Q: What does r²SCAN give for the (010) surface of Rb2Au2SeTe [Amm2] (14.0 Å film) (remark: doubtful: the cells may differ in a second way, such as a distortion that only some of them made, so their differences needn't come from the stated change)?
A: The EA is 2.4 eV.

Q: What does r²SCAN give for Sr replacing Ba (8-fold site) in Ba2 O5 Sc2 [P4/mmm, #123] (1/8 substitution)?
A: The lattice parameter along the a axis is 4.144 Å, the c-axis lattice parameter is 8.148 Å, the average of the 8 shortest interatomic distances from the doping site is 2.675 Å and the relative variation of the volume per atom is -1.360 %.